DFT results

At the MACE-MPA-0 (machine-learned potential) level, C4 Mo3 Ta1 (space group No. 221) shows a bulk modulus B of 360 GPa.
At the PET-OMat-S (machine-learned potential) level, Co1 Ge3 Pd5 (space group No. 38) shows a bulk modulus B of 152 GPa.